- Cd5S2SeTe2 [Cm], neutral Se-on-S antisite (site 1 of 2), 30-atom cell, from the pure elements: LAK (remark: doubtful: it includes the strain energy of another functional's geometry) energy of formation 0.23 eV
- trigonal GaTlSSe [P3m1], two-dimensional crystal, 4 layers: SevenNet-0+D3(BJ) (machine-learned potential) cleaving energy 0.43 J/m2
- monoclinic Ge2SiN4 [P2_1/m], point defect C_N (site 1 of 4), 1 in 16: HSE06@PBE calculated E_gap (HOMO-LUMO) 1.821 eV, net μ_spin per cell 1 μ_B, largest on-site spin moment 0.238 μ_B
- (111)-oriented cubic YB6 surface [Pm-3m], 9.3 Å film: GGA-PBEsol (remark: doubtful: it includes the strain energy of another functional's geometry) γ_surf 1.57 J/m2
- NiCo4Fe2, (100)-cut slab, about 10 Å thick (on the ordered crystal's own axes), with Mn for the outermost Co: GGA-PBEsol E_vac − EF 4.34 eV
- monoclinic Te2Se [C2]: PET-OMat-S+D3(BJ) (machine-learned potential) average volume per atom 29.2 Å^3/atom
- monoclinic In2AlGaO6 [Cm]: PBE+D3(BJ) direction-averaged hole mass mh (harmonic mean) 2.919 m_0
- orthorhombic AuCsIBr2 [Fmmm]: PBE+D3(BJ) (remark: doubtful: it includes the strain energy of another functional's geometry) formation energy referenced to the I4/mmm phases of CsAuBr3 and CsAuI3 -0.369 meV/atom